Formula  Space group  Theory  Intermediate-to-minimum plasma frequency ratio
Bi₂Pd₂Ba₃S  No. 166  r2SCAN  13.8
Cd₆Cs₂As₅  No. 160  r2SCAN  6.1
La2C2I  P3121  r2SCAN  14.2
Zn₅La₂NaBr₂  No. 166  r2SCAN  9.6